{"formula": "gas-phase silylation Cu(acac)2 + Si2H6 → Cu(SiH3)(acac) + SiH3OC(CH3)(CHC(CH3)(O))", "case": "acac: acetylacetonate", "xc": "ωB97X-D3(BJ)", "interatomic distance R(Cu-Si) of the newly created bond in the first product [Å]": 2.30, "Mayer's bond order for the new copper-silicon bond in the first-listed product": 0.93, "q_Cu (Hirshfeld, product 1) [e]": 0.48}
{"formula": "the gas-phase silylation Cu(acac)2 + SiH4 → Cu(SiH3)(acac) + Hacac", "case": "Hacac: acetylacetone (enol), acac: acetylacetonate", "xc": "ωB97X-D3(BJ)", "interatomic distance R(Cu-Si) of the newly created bond in the first product [Å]": 2.30, "Mayer's bond order for the new copper-silicon bond in the first-listed product": 0.93, "q_Cu (Hirshfeld, product 1) [e]": 0.48, "new H–O bond length in the second product [Å]": 1.01, "Mayer bond order of the new H-O bond in the second product": 0.86}